At the B3LYP-D4/C-PCM level, the second intermediate in the aqueous cleavage of the Si-Si bond of SiH2(OH)-Si(GeH3)3 (a cluster model of SiGe) by HF (3 further explicit waters, etchant at 1 mol/L, associative path; at this point: with the bond broken and a new group on the center) shows a Si–Si distance to the leaving group of 4.136 Å, a Si-F bond length (entering group) of 1.635 Å and an angle between the newly formed bond and the leaving-group bond of 94 degrees.
According to r2SCAN-D4//ωB97X-D3(BJ), gaseous IrCp(C2H4)2 (name: (cyclopentadienyl)bis(ethylene)iridium) (remark: not checked against measurements; the ion is at best metastable) has an EA_adiab of -0.35 eV and a negative-ion vertical detachment energy of 0.48 eV.
According to PBEsol on r2SCAN geometries, one impact of a neutral 25 eV Ar atom on bare Cu(111) (incident along the normal, on a line that passes 0.71 Å from Cu at the top and 1.90 Å from Cu at the top, slab at 0 K, at the moment of the greatest force on the projectile) (remark: not checked against measurements; one trajectory, not a mean) has a potential energy V (zero for the slab at rest with the projectile far away) of 13.22 eV.
At the hybrid DFT (HSE06) level, a missing Zn atom in monoclinic InGaZnO4 (IGZO) (space group P2/m) (Ga and Zn ordered in rows, charge -1, spin 1/2, about Cs symmetry, nucleus: In with 6 O at 2.14 to 2.21 Å, 3.98 Å from the atom with the most spin) (remark: this charge is never the stable one) shows a C_Q(¹¹⁵In) of 154 MHz, an asymmetry parameter η of 0.56, a site spin magnetisation (Voronoi-cell integration) of 0.000 electrons and a s-projected spin magnetization within the atom's PAW sphere of -0.001 electrons.
At the transition-state theory on optB88-vdW//r2SCAN+rVV10 level, H2 adsorbed on a full inhibitor layer of bis(dimethylamino)dimethylsilane (bound by SiMe2(NMe2)2 → SiC6H17N2* + ½ H2; 1.9 per nm²) on bare Ru(0001) (1.57 nm² cell, gas at 10 Pa) (remark: r2SCAN+rVV10 missed its lab check on layers' densities and losses; the reference surface relaxed to a lower form) shows a log10(θ) at adsorption-desorption equilibrium for the intact molecule, 250 °C, reactions ignored of -8.6.
At the LDA on r2SCAN+rVV10 geometries level, a substrate-free HfO2 film 8 cation layers thick, cut parallel to the (100) plane of the tetragonal P42/nmc crystal (reference cell for hkl: 3.6 × 3.6 × 5.2 Å, O → NH substitutions per face: 3 per 37 Å²) (remark: not checked against measurements; it may have no barrier to the lower form; rough, as the bare film leaves this phase; only metastable) shows a ΔE_rxn of the bare slab with NH3, evolving H2O, per O exchanged for NH (negative if exothermic) of 1.055 eV.
At the unimolecular rate theory on ωB97M(2)//PBE0-D3(BJ) level, gaseous cyclo[C(CH2)CHCHCHCH] (10 Pa in N2 carrier gas at 100 Pa) (remark: the same calculation in ωB97M-V missed its lab check on main-group rates; faster routes may be missing) shows a log10 of the upper limit to the total single-step unimolecular decomposition rate in s⁻¹ at 100 °C of -48.8, a log10 of the upper limit to the total single-step unimolecular decomposition rate in s⁻¹ at 200 °C of -34.8, a log10 of the upper limit to the total single-step unimolecular decomposition rate in s⁻¹ at 300 °C of -25.7 and a log10 of the upper limit to the total single-step unimolecular decomposition rate in s⁻¹ at 400 °C of -19.3.
According to a collision-limit estimate on CCSD(T)//PBE0-D3(BJ) with Lindemann falloff, the gas-phase reaction SiI3N(CH3)2 → SiI2N(CH3)2 + I (remark: not checked against measurements) has a lg(k_upper / s⁻¹) at 300 °C, 100 Pa of N2 of -8.7.
According to r2SCAN ΔSCF on HSE06 geometries, a Hf atom (bonded to 7 O at 1.97 to 2.50 Å; 3.4 Å from the defect's centre; 1.0 Å into the amorphous HfO2 from the interface) at interstitial H (charge +1; 1.9 Å into the amorphous Al2O3 from the interface) in a stack of amorphous HfO2 on amorphous Al2O3 (remark: atoms' shifts narrowly missed their lab check; one small model of the interface; the frozen core made Hf's shifts 21% too large in test molecules) has a Hf 4f binding energy shift with respect to the same atom without the defect of 0.20 eV.
At the DD-PBE0 on HSE06 geometries level, Cu replacing Ga in β-gallia (charge -1, spin 1/2, on the Ga site with 6 O at a mean 2.00 Å, about C1 symmetry, nucleus: Cu with 6 O at 1.95 to 2.25 Å, part of the defect and with the most spin) (remark: transition-metal guests' couplings missed their lab check; much of the isotropic part may be the PAW potential's error; the orbital term is left out, and may be large) shows an A_iso(⁶³Cu) of -224 MHz.
At the LAK on r2SCAN geometries level, a Ga atom (bonded to 5 O; 3.91 Å from the defect) at interstitial H (charge -1; as a hydroxyl; nearest metals Ga at 2.4 Å, Ga at 2.4 Å, In at 2.5 Å, In at 2.6 Å and Ga at 3.0 Å) in amorphous ternary oxide containing indium and gallium in a mole ratio of 1 to 5 (remark: such values missed their lab check; a learned potential made the glass; metals trap two of the electrons, and in HSE06 such forms are almost never as stable as charge +1) shows a ⁷¹Ga quadrupole coupling constant (C_Q) of 6.7 MHz.
According to hybrid DFT (HSE06), an N vacancy near the interface of a Si3N4 layer on the polar faces of GaN (3.4 Å inside the a-Si3N4 layer, measured from interface 1 with the Ga-face (0001) of GaN, site bonded to 3 Si atoms) (remark: one site in one model; this method missed its lab check) has an ε_vert(0→-1) − E_VBM(GaN) of 3.91 eV, a relaxation energy after the vertical transition from charge 0 to -1 of 0.78 eV, an ε_vert(-1→0) − E_VBM(GaN) of 2.26 eV, a relaxation energy after the vertical transition from charge -1 to 0 of 0.87 eV and a configuration-coordinate difference ΔQ between the 0 and -1 charge states of 2.2 amu^½ Å.
According to r2SCAN+rVV10 on rescaled rev-vdW-DF2 geometries, substitutional O at the Mo site 2.4 Å below the Si-terminated Mo3Si(110) surface (off-site relaxation of O) (remark: the same calculation in rev-vdW-DF2 missed its lab check on pure metals) has a substitution energy ΔE_sub (O reservoir: H2O gas minus H2, Mo reservoir: solid Mo) of 2.73 eV and an energy of the impurity at this site relative to the same kind of site 4.1 Å deep (negative means more stable here) of -0.22 eV.
At the r2SCAN + harmonic transition-state theory level, a Si dangling bond (backed by three Si, a centre of the Pb family) near the interface of Si4O5N2/Si(001) interface (0.9 Å into the Si from interface 1, total charge 0, reaction: Si• + H2 → Si-H + H) (remark: one path at one site in one model; the released atom ends up bonded, not free; only H's modes are counted; no tunnelling; the same calculation in HSE06 missed its lab check) shows a H/D KIE for the reverse step at 125 °C of 3.0 and a H/D KIE for the reverse step at 400 °C of 2.0.
According to DFT (PBEsol), rutile TiO2 ((111) epi film, 25% of full strain to MoO2, SG C2/c, ideal rutile axes a ≤ b, single domain, 0 K, const. strain) (remark: the same calculation in r2SCAN+rVV10 missed its lab check; undoped rutile TiO2 comes out much too soft) has a minimum principal static relative permittivity of 157, a middle eigenvalue of the static dielectric tensor of 211 and a largest principal static dielectric constant of 530.
According to r2SCAN-D4//ωB97X-D3(BJ), gas-phase RhH(CO)3 fragmentation yielding RhH(CO)2 and CO (remark: not checked against measurements) has a BDE(0 K) of 1.68 eV.
According to ωB97M-V//ωB97X-D3(BJ), gaseous CCl2I⁻ (anion of: dichloroiodomethyl radical) has a multiplicity of the electronic ground state of 1.
According to r2SCAN+rVV10, dicarbonyl(cyclopentadienyl)(ethyl)ruthenium adsorbed on a full inhibitor layer of bis(dimethylamino)dimethylsilane (bound by SiMe2(NMe2)2 + H* → SiC4H12N* + C2H7N; 0.7 per nm²) on methyl-functionalized amorphous SiO2 (model of SiOCH) with 2.8 Si-CH3/nm² and 1.4 OH/nm² (in-plane cell area 1.45 nm²) (remark: not checked against measurements; one patch of a glass that a learned potential made; the slab may have a lower form) has a molecular adsorption energy, E(surface + molecule) − E(surface) − E(molecule) of -0.66 eV.
According to r2SCAN ΔSCF on r2SCAN+rVV10 geometries, an N atom (in C6H18HfN3; bonded to 2 C and Hf; one of 3 alike) of the adsorbed product of the step N-H* + Hf(NMe2)4 → N-Hf(NMe2)3* + HNMe2 on (10-10) surface of β-Si3N4 with NH2 and NH coverages of 4.5 and 4.5 nm⁻² (surface concentration Γ = 0.76 nm⁻²) (remark: not checked against measurements; the product may have lower forms) has a ΔE_B(N 1s) vs. N bonded to 2 C and 1 Hf in Hf(NMe2)4(g) of -1.41 eV, a N 1s BE shift due to initial-state effects, relative to N with bonds to 2 C and Hf in Hf(NMe2)4 vapor of -0.53 eV and an electronic relaxation contribution to the nitrogen 1s core-electron binding energy shift relative to N bound to 2 C and Hf in gas-phase Hf[N(CH3)2]4 of -0.88 eV.
At the rev-vdW-DF2 level, splitting of CHCHC* into CHC* and CH* on the (111) face of rhodium with preadsorbed nitrogen at 4.0 × 10¹⁴ cm⁻² (slab cell with a surface area of 1.01 nm²) (remark: this method missed its lab check on clean surfaces' barriers) shows an energy barrier for the surface reaction from the adsorbed initial state of 1.23 eV, a reverse E_a relative to isolated adsorbed products of 0.96 eV and a transition-state energy relative to that on the clean surface, both referenced to the gas phase of 0.48 eV.
According to DFT (PBEsol), ZrO2 with the monoclinic P21/c structure and dual cation substitution by Ba (6.25%) and W (6.25%) (cell and ions relaxed to zero stress, single Zr28Ba2W2O64 SQS cell) (remark: not checked against measurements) has a shortest lattice parameter of the pseudocubic cell of 5.197 Å, an intermediate pseudocubic lattice parameter of 5.207 Å and a longest pseudocubic lattice parameter of 5.398 Å.
According to rev-vdW-DF2, Al(acac)I2 fragment (acac = acetylacetonate) on the Al/Co-terminated CoAl(110) surface (acac: acetylacetonate) (remark: an adsorbate has partly split; some starts fell apart, so it may be short-lived) has a ΔZPE of adsorption of 0.01 eV, a net QTAIM charge on the adsorbate of 0.25 e, a work-function difference between the surface with and without the adsorbate, one adsorbate per 1.6 nm² of -1.39 eV and a largest harmonic frequency of the adsorbed species of 3125 1/cm.
According to r2SCAN + SOC + Boltzmann transport with a constant mean free path, KIn4 (space group I4/mmm) (r2SCAN structure) (remark: the same calculation in r2SCAN missed its lab check; the mean Hall coefficient's sign depends on the scattering that is assumed; so anisotropic that a polycrystal's value can lie far from the mean) has an ordinary low-field Hall coefficient R_H for B ∥ a at 295 K (negative for electrons) of 2.07 ×10⁻¹⁰ m³/C, an ordinary weak-field Hall coefficient at 295 K with the field along the c axis (negative for electron-like carriers) of 3.29 ×10⁻¹⁰ m³/C and a direction-averaged ordinary low-field Hall coefficient R_H at 295 K (negative for electrons) of 2.48 ×10⁻¹⁰ m³/C.
At the B2GP-PLYP-D3(BJ)//ωB97X-D3(BJ) level, the gas-phase dissociative ionization e⁻ + AlBr3(NCMe) → AlBr2(NCMe) + Br⁺ + 2 e⁻ (NCMe: acetonitrile) (remark: not checked against measurements) shows a thermodynamic threshold energy at 0 K of 16.20 eV.